DFT results

1. ion-pair production in the gas phase (e + Rh(CO)(PH3) → PH3⁺ + Rh(CO)⁻ + e): B2GP-PLYP-D3(BJ)//ωB97X-D3(BJ) (remark: not checked against measurements) reaction threshold energy from thermochemistry at 0 K 9.63 eV
2. CH3C(CH3)NCCHN adsorbate on the Al/Co-terminated CoAl(110) facet: rev-vdW-DF2 net Bader charge of the adsorbate -1.79 e, work function change upon adsorption at one adsorbate per 0.91 nm² -1.22 eV, highest unscaled harmonic adsorbate frequency ω_max 3043 cm-1
3. surface-hydroxylated m-HfO2(-111) (2.3 OH_t and 2.3 OH_br per nm²), surface Hf atom (bonded to 6 O, and to O of the adsorbate; 1.8 Å below the adsorbate-free surface's top heavy atom) beside intact adsorbed acetic acid, coverage 0.76 per nm²: PBEsol ΔSCF on r2SCAN+rVV10 geometries (remark: its lab check passed, but had no case like this; its calibration, in a metal, may not carry over; at best metastable, as a reacted form is lower; less sure for a transition metal in a compound) Hf 4f7/2 BE (vs. E_vac of the adsorbate-free surface, one-point calibration to experiment) 21.16 eV
4. a parallel bilayer of MoSe2 in AbA BcB stacking, at +2% biaxial strain, sites lettered from the bottom, anions in capitals: DFT (LDA) (remark: not checked against measurements) perpendicular distance between facing atomic planes of neighbouring layers 2.989 Å, electrostatic potential offset between vacuum plateaus (top minus bottom) -79.6 mV, ω_shear (rigid layers) 20.8 cm-1, LB mode frequency (rigid-layer approximation) 31.5 cm-1, valence-band splitting Δ_v(K) between the two highest bands 89 meV, ⟨φ⟩_top − ⟨φ⟩_bottom (layer averages of the electrostatic potential at the atoms) -76.2 mV
5. sublimation Zn2(C6H10NS2)4(s) → Zn2(C6H10NS2)4(g) (C6H10NS2 has SMILES S=C([S-])N1CCCCC1), molecular crystal, space group P-1, 1 formula unit per primitive cell: r2SCAN-D4//rev-vdW-DF2 (remark: the same calculation in rev-vdW-DF2 missed its lab check on differences between like compounds) sublimation energy at 0 K without ZPE 243.9 kJ/mol, molar enthalpy of sublimation at T = 298 K, taken as the electronic sublimation energy minus 2RT 238.9 kJ/mol, D4 term of the sublimation energy excluding zero-point and thermal effects 149.2 kJ/mol
6. a-InGaZnO (In:Ga:Zn = 1:1:2), H atom (of a hydroxyl; nearest O at 1.018 and 1.58 Å; its O has Zn at 2.13 Å (which has 4 O), In at 2.17 Å (5 O), In at 2.39 Å (5 O)) at interstitial H (charge +1; as a hydroxyl; nearest metals In at 2.5 Å, Zn at 2.5 Å, In at 2.7 Å, In at 2.7 Å and Zn at 2.7 Å): LAK on r2SCAN geometries (remark: such values missed their lab check, which had only other elements; a learned potential made the glass) quadrupolar coupling C_Q(²H) 0.151 MHz, asymmetry parameter of the nuclear quadrupole interaction 0.06
7. hydroxylated w-ZnO(0001) with a bridging OH coverage of 5.6 nm⁻², surface Zn atom (bonded to 3 O, and to O of the adsorbate; 1.2 Å below the adsorbate-free surface's top heavy atom) beside reacted EtOH (split into C2H5O (on Zn) and H (on O)), coverage 0.92 per nm²: r2SCAN ΔSCF on r2SCAN+rVV10 geometries (remark: the slab has an unscreened polarization field; the slab's own field lowers the top's lines by roughly 0.2 eV against the substrate's; its calibration, in a metal, may not carry over; other products may be lower) Zn 2p3/2 BE (vs. E_vac of the adsorbate-free surface, one-point calibration to experiment) 1024.17 eV
8. B2 ScIr in Pm-3m, r2SCAN structure: r2SCAN+SOC + Boltzmann transport with a constant mean free path (remark: the same calculation in r2SCAN missed its lab check) ordinary R_H at 295 K (low-field limit, negative if electron-like) 6.49 ×10⁻¹⁰ m³/C